Calculated properties

clean TiN(100) surface, (1-ethyl-1,4-cyclohexadiene)(ethylbenzene)ruthenium adsorbed on a full inhibitor layer of pyridine (bound by pyridine → C5H4N* + ½ H2; 4.5 per nm²), 1.78 nm² supercell by r2SCAN+rVV10 (remark: its electronic state is in doubt) => shortest H–C distance between the molecule and an inhibitor (H in the molecule, C in the inhibitor) 2.54 Å, precursor Ru height relative to the top of the undisturbed layer (highest heavy atom) 3.2 Å, net Bader charge of the adsorbed molecule 0.01 e